DFT results

| Formula | Space group | Method | Result |
|---|---|---|---|
| Y2Ag3AuAl4 | P-4m2 | r²SCAN | unscreened intraband plasma energy 5.53 eV; minimum unscreened ħω_p over polarizations 5.02 eV; lowest plasmon frequency 11.89 eV; plasmonic figure of merit −ε′/ε″ at 633 nm 0.71; solar absorptance α_s (opaque) 36 %; visible light transmission (VLT) through a 10 nm film 43 % |
| hexagonal HfZrBiP | #187 | r²SCAN | L* 73; CIELAB a* (+ red, − green) 0.00; CIE b* 1; CIE 1976 a,b chroma 2 |
| tetragonal TiCrPd₆ | #123 | r²SCAN | maximum ρλ over the transport axes 19.0 ×10⁻¹⁶ Ω m² |
| orthorhombic Sc₂Mg₃Zr₃ | #38 | r²SCAN | V/N 23.1 Å3/atom |